First-principles data

r2SCAN+rVV10 run on w-AlN(0001) capacitor (Pt(111) electrodes, shorted, V = 0), 8 cation planes thick, fcc Pt strained to fit the film, abrupt single-domain model, with 1/3 N removed and 1/3 O added for each outermost cation at its top interface, polarized away from the top interface (remark: not checked against measurements; an electrode reconstructed; an electrode reconstructed in the reference capacitor; includes any change in the interface's reconstruction) finished: energy change from the stoichiometric interface, relative to N₂ and O₂ at 0 K, uncorrected = -3.64 eV per N replaced